Calculated properties

RPBE run on GeHoPt (space group Pnma, No. 62), (101)-oriented surface finished: adsorption energy of H by RPBE = -0.33 eV, adsorption energy of S by RPBE = -1.82 eV, adsorption energy of H less that of S by RPBE = 1.48 eV
RPBE run on CuNd₃Se₇Sn (space group P6₃, No. 173), (101̄0)-oriented surface finished: adsorption energy of H by RPBE = 0.58 eV
RPBE run on BiCaPd (space group Pnma, No. 62), (101)-oriented surface finished: adsorption energy of H by RPBE = -0.08 eV
RPBE run on Nb4ZnGaC2 (space group P-6m2), (0001) surface finished: adsorption energy of H by RPBE = -1.05 eV
RPBE run on Rh₄Sc₅Si₁₀ (space group P4/mbm, No. 127), (221)-oriented surface, slab: large finished: adsorption energy of H by RPBE = -0.69 eV
RPBE run on ThPtGa3 (space group I4mm), (112) surface finished: adsorption energy of H by RPBE = -0.013 eV, adsorption energy of CO by RPBE = -0.74 eV, adsorption energy of H less that of CO by RPBE = 0.73 eV
RPBE run on Hf3Tc2Ni (space group P4/mmm), (001) surface finished: adsorption energy of H by RPBE = -0.42 eV, adsorption energy of S by RPBE = -3.33 eV, adsorption energy of H less that of S by RPBE = 2.91 eV
RPBE run on L21 AlCo₂Fe, (110)-oriented surface, slab: large finished: adsorption energy of H by RPBE = -0.66 eV, adsorption energy of CH3 by RPBE = 0.50 eV, adsorption energy of H less that of CH3 by RPBE = -1.16 eV
RPBE run on BaPd2In5 (space group Immm), (103) surface finished: adsorption energy of H by RPBE = 0.19 eV
RPBE run on Cu₇Li₃P₄ (space group R3m, No. 160), (022̄1)-oriented surface, slab: large finished: adsorption energy of H by RPBE = 0.062 eV
RPBE run on Ni₃RuSc₄ (space group P4/mmm, No. 123), (104)-oriented surface finished: adsorption energy of H by RPBE = -0.96 eV
RPBE run on B₂CoRu₂ (space group P4/mbm, No. 127), (201)-oriented surface finished: adsorption energy of H by RPBE = -0.42 eV, adsorption energy of S by RPBE = -1.58 eV, adsorption energy of H less that of S by RPBE = 1.17 eV
RPBE run on Pt₃Si₂ (space group Cmcm, No. 63), (130)-oriented surface finished: adsorption energy of H by RPBE = -0.389 eV, adsorption energy of CO by RPBE = -0.89 eV, adsorption energy of H less that of CO by RPBE = 0.50 eV
RPBE run on CHf₃N₂ (space group Immm, No. 71) finished: adsorption energy of H by RPBE = -0.13 eV
RPBE run on CrIr₇ (space group Fm3̄m, No. 225), (111)-oriented surface finished: adsorption energy of H by RPBE = -0.49 eV, adsorption energy of O by RPBE = 0.08 eV, adsorption energy of H less that of O by RPBE = -0.57 eV
RPBE run on C40 Ge₂Nb, (112̄1)-oriented surface finished: adsorption energy of H by RPBE = 0.00 eV, adsorption energy of N by RPBE = -0.38 eV, adsorption energy of H less that of N by RPBE = 0.37 eV
RPBE run on GaPt₄Zn₃ (space group I4/mmm, No. 139), (114)-oriented surface finished: adsorption energy of H by RPBE = -0.21 eV, adsorption energy of S by RPBE = -0.917 eV, adsorption energy of H less that of S by RPBE = 0.71 eV
RPBE run on Fe₅Ge (space group P3̄m1, No. 164), (112̄0)-oriented surface, slab: large finished: adsorption energy of H by RPBE = -0.608 eV
RPBE run on IrNiZr (space group P6₃/mmc, No. 194), (112̄0)-oriented surface finished: adsorption energy of H by RPBE = -0.667 eV
RPBE run on PbPt₅Si (space group P4/mmm, No. 123), (001)-oriented surface finished: adsorption energy of H by RPBE = -0.42 eV, adsorption energy of OH by RPBE = 0.61 eV, adsorption energy of H less that of OH by RPBE = -1.03 eV
RPBE run on Au8In2Al (space group Immm), (011) surface (remark: relaxed again to a b axis 12% longer than its try's) finished: adsorption energy of H by RPBE = 0.143 eV, adsorption energy of CO by RPBE = -0.08 eV, adsorption energy of H less that of CO by RPBE = 0.22 eV
RPBE run on CGaNb₂ MAX phase (space group P6₃/mmc, No. 194), (101̄0)-oriented surface finished: adsorption energy of H by RPBE = -0.32 eV, adsorption energy of N by RPBE = -0.96 eV, adsorption energy of H less that of N by RPBE = 0.634 eV
RPBE run on BaPb3Bi (space group R3m), (0001) surface finished: adsorption energy of H by RPBE = 0.02 eV
RPBE run on Mg₅Pd₆Y (space group Cmmm, No. 65) finished: adsorption energy of H by RPBE = -0.29 eV